First-principles data

Randomly placed Zr atoms on W sites in W (tungsten) (Im-3m, no. 229) (6.0 for every 100 atomic sites of the perfect crystal) was studied in PBEsol, where its root-mean-square displacement of the atoms from their lattice sites equals 0.03 Å and its largest principal strain against the perfect crystal at equal volume (in any cell, uncertain by up to 2 points) equals 0.1 %.
Within PBEsol, randomly placed Ir atoms on Al sites in Al3Sc (Pm-3m) (12.0 per 100 lattice sites, or 16% of the Al sites) is found to have a root-mean-square displacement of the atoms from their lattice sites of 0.11 Å and a largest principal strain against the perfect crystal at equal volume (in any cell, uncertain by up to 2 points) of 0.3 %.
Within PBEsol, randomly placed Ag atoms on Al sites in CuAl2 (I4/mcm) (11.9 per 100 lattice sites, or 18% of the Al sites) is found to have a root-mean-square displacement of the atoms from their lattice sites of 0.11 Å and a largest principal strain against the perfect crystal at equal volume (in any cell, uncertain by up to 2 points) of 2.5 %.
Randomly placed Ta atoms on Ir sites in Ir (iridium) (Fm-3m, no. 225) (2.9 for every 100 atomic sites of the perfect crystal) was studied in PBEsol, where its root-mean-square displacement of the atoms from their lattice sites equals 0.02 Å and its largest principal strain against the perfect crystal at equal volume (in any cell, uncertain by up to 2 points) equals 0.1 %.